Computed values

[DFT-HSE06] (110)-oriented MgSc4Y5 surface (P4/mmm, tetragonal), 9.7 Å slab: density of electronic states g(E) within roughly 0.2 eV on either side of the Fermi level = 1.534 states/eV per atom
[DFT-HSE06] (110)-oriented Pt2Ta surface (I4/mmm, tetragonal), 11.9 Å slab: density of electronic states g(E) within roughly 0.2 eV on either side of the Fermi level = 0.371 states/eV per atom
[r2SCAN+SOC] (11-20)-oriented MAX-phase CGaTi2 surface, 6.1 Å slab: density of electronic states g(E) within roughly 0.2 eV on either side of the Fermi level = 0.685 states/eV per atom
[DFT-PBEsol] (110)-oriented Ag3BaY2 surface (P4/mmm, tetragonal), 5.2 Å slab (remark: doubtful): density of electronic states g(E) within roughly 0.2 eV on either side of the Fermi level = 1.121 states/eV per atom
[DFT-r2SCAN] (100)-oriented CaGa2Pt2 surface (P4/nmm, tetragonal), 6.1 Å slab: density of electronic states g(E) within roughly 0.2 eV on either side of the Fermi level = 0.258 states/eV per atom
[HSE03] (11-20)-oriented AgAuPdSn surface (P3m1, trigonal), 7.7 Å slab: density of electronic states g(E) within roughly 0.2 eV on either side of the Fermi level = 0.316 states/eV per atom
[DFT-PBEsol] (001)-oriented P4W surface (C2/c, monoclinic), 5.4 Å slab: density of electronic states g(E) within roughly 0.2 eV on either side of the Fermi level = 0.501 states/eV per atom
[DFT-HSE06] Mg2PtSr (Cmcm, orthorhombic): density of electronic states g(E) within roughly 0.2 eV on either side of the Fermi level = 0.474 states/eV per atom